Computed values

Crystal; Functional; Remark; log10(k_f/s⁻¹) at 200 °C; log10(k_f/s⁻¹) at 300 °C; log10(k_f/s⁻¹) at 400 °C; lg(k_rev/s⁻¹) at 300 °C, site-normalised, unit coverages
COOH(a) → CO(a) + OH(a) on the rhodium (100) surface; harmonic transition-state theory on rev-vdW-DF2; "this method missed its lab check on barriers; the saddle is mainly another motion than the bond's breaking"; 7.4; 8.5; 9.2; 1.8